Computed values

rev-vdW-DF2//r²SCAN+rVV10 run on a-HfO₂ (6.7 OH/nm²), reaction [C5H7O2]* + HfCp2Me2 → Me* + [C5H7O2]Hf(C5H5)2Me* (HfCp2Me2 = bis(cyclopentadienyl)dimethylhafnium) at a full inhibitor layer of acetylacetone (enol) (bound by Hacac + OH* → C5H7O2* + H2O; 3.3 per nm²), less one molecule per cell,, surface cell area 1.19 nm² (remark: not checked against measurements; an unconfirmed saddle; one patch of a glass that a learned potential made) finished: apparent barrier (transition state vs. separated reactants) = 0.97 eV, activation energy from the adsorbed state = 1.51 eV
r2SCAN run on non-crystalline InGaZnO₄, In atom (bonded to 6 O; 3.62 Å from the defect) at interstitial H (charge -1; as H on metal; nearest metals Zn at 1.7 Å, Ga at 1.7 Å, Ga at 3.1 Å, In at 3.4 Å and In at 3.4 Å) (remark: such values missed their lab check, which had only other elements; a learned potential made the glass; usually not the lowest form at this charge; includes a lasting rearrangement of the glass) finished: ¹¹⁵In nuclear quadrupole coupling constant (C_Q) = 199 MHz, electric field gradient asymmetry parameter = 0.81